La₆PtSn₂ [#189] by r2SCAN (remark: metallic, and in good metals electrons carry most of the heat) -> K/G 2.45, longitudinal acoustic velocity 3.22 km/s, transverse elastic wave velocity v_t 1.65 km/s, Debye-averaged speed of sound 1.85 km/s, Debye temperature θ_D 173 K, minimum lattice thermal conductivity 0.36 W/(m·K)
Rb₃GaO₃ [#12] by r2SCAN -> K/G 2.73, longitudinal acoustic velocity 3.66 km/s, transverse elastic wave velocity v_t 1.81 km/s, Debye-averaged speed of sound 2.04 km/s, Debye temperature θ_D 223 K, minimum lattice thermal conductivity 0.55 W/(m·K)